First-principles data

Q: What does DFT-PBE give for Hf3Si3N8 (Pm) (on the lattice of Ge3Si3N8)?
A: The hole eff. mass (directional harmonic avg.) is 0.814 mₑ.

Task: estimate the DFT-PBEsol result for ordered NaTa0.5Nb0.5O3 (R3) ([1-100]–[0001] shear strain: +2.25%) (remark: doubtful: the k-points may have missed a band edge, or a crossing of bands).
Answer: hole eff. mass (directional harmonic avg.) 2.574 mₑ

Task: estimate the DFT-PBE result for LiBaB3S6 (Cc) (+3% biaxial strain in the (001) plane) (remark: doubtful).
Answer: hole eff. mass (directional harmonic avg.) 1.735 mₑ

Task: estimate the revTPSS result for ScZnAlO4 (R3m) (remark: doubtful).
Answer: hole eff. mass (directional harmonic avg.) 1.686 mₑ

Task: estimate the PBEsol+D3 result for a 2D sheet of ordered Ge0.5Sn0.5I2 (+0.75% in-plane biaxial strain) (remark: doubtful).
Answer: hole eff. mass (directional harmonic avg.) 1.171 mₑ

Q: What does DFT-PBEsol give for ordered Sc0.6In0.4N (C2/m) (uniaxial strain ∥ [001]: +1%, transverse dimensions constant) (remark: doubtful: the differences between the cells may be largely numerical noise or rounding)?
A: The hole eff. mass (directional harmonic avg.) is 0.493 mₑ.

Task: estimate the DFT (r2SCAN) result for In2Ga3P2As3 (Imm2).
Answer: hole eff. mass (directional harmonic avg.) 0.134 mₑ

Task: estimate the DFT-PBEsol result for Sr3VMnO8 (R3m).
Answer: hole eff. mass (directional harmonic avg.) 3.314 mₑ and max. atomic spin moment m_s 1.581 Bohr magnetons

Q: What does DFT (LDA) give for a 2D sheet of ordered GeSe0.5Te0.5?
A: The hole eff. mass (directional harmonic avg.) is 0.082 mₑ.

Task: estimate the revPBE+D3(BJ) result for Al3P2As (P3m1) ((0001)-plane biaxial strain: +2.4%).
Answer: hole eff. mass (directional harmonic avg.) 0.324 mₑ, energy difference ΔE with respect to the unstrained lattice 13.68 meV per atom and half-trace of the in-plane stress tensor (compression negative) 4.304 GPa

Task: estimate the DFT-PBEsol result for LiLa2FeO6 (R-3) (+2.4% biaxial strain in the (0001) plane, other dimensions held).
Answer: hole eff. mass (directional harmonic avg.) 1.167 mₑ, max. atomic spin moment m_s 2.311 Bohr magnetons, energy difference ΔE with respect to the unstrained lattice 9.860 meV per atom and half-trace of the in-plane stress tensor (compression negative) 6.110 GPa

Q: What does PBE+D3 give for BaO6BrCl (Cc) ((010)-plane biaxial strain: +0.8%) (remark: doubtful)?
A: The hole eff. mass (directional harmonic avg.) is 5.896 mₑ.

Task: estimate the DFT-PBEsol result for In5AlP4As2 (Cm) ((001)-plane biaxial strain: +1%).
Answer: hole eff. mass (directional harmonic avg.) 0.098 mₑ, energy difference ΔE with respect to the unstrained lattice 2.100 meV per atom and half-trace of the in-plane stress tensor (compression negative) 1.325 GPa

Q: What does GLLB-SC give for H4SnN2F2 (C2/m) (+1.5% shear strain between [001] and [010]) (remark: doubtful)?
A: The hole eff. mass (directional harmonic avg.) is 1.127 mₑ.

Task: estimate the DFT-PBE result for ReO3-type WO3 (remark: doubtful).
Answer: hole eff. mass (directional harmonic avg.) 1.742 mₑ

Task: estimate the DFT (LDA) result for ordered Ge0.25Si0.75O2 (C2/m).
Answer: hole eff. mass (directional harmonic avg.) 1.242 mₑ

Task: estimate the DFT-PBEsol result for Cs2NaInCl6 (Fm-3m) ((001)-plane biaxial strain: -1.6%) (remark: doubtful).
Answer: hole eff. mass (directional harmonic avg.) 1.487 mₑ

Q: What does SCAN give for VSbO5 (Amm2)?
A: The hole eff. mass (directional harmonic avg.) is 2.533 mₑ.

Task: estimate the DFT (r2SCAN) result for NaK3H4 (Pmmm).
Answer: hole eff. mass (directional harmonic avg.) 1.320 mₑ

Q: What does GLLB-SC give for AlB2N3 (Cmcm) (remark: doubtful)?
A: The hole eff. mass (directional harmonic avg.) is 1.217 mₑ.

Q: What does DFT-PBEsol give for LaGe2SbTe5 (P3m1)?
A: The hole eff. mass (directional harmonic avg.) is 0.235 mₑ.

Task: estimate the PBEsol+U result for HgTiO3 (Imma) (remark: doubtful).
Answer: hole eff. mass (directional harmonic avg.) 2.116 mₑ

Task: estimate the mBJ result for InAl5N6 (Cm) (remark: doubtful).
Answer: hole eff. mass (directional harmonic avg.) 1.429 mₑ

Task: estimate the GLLB-SC result for ScGe2SbTe5 (P3m1).
Answer: hole eff. mass (directional harmonic avg.) 0.149 mₑ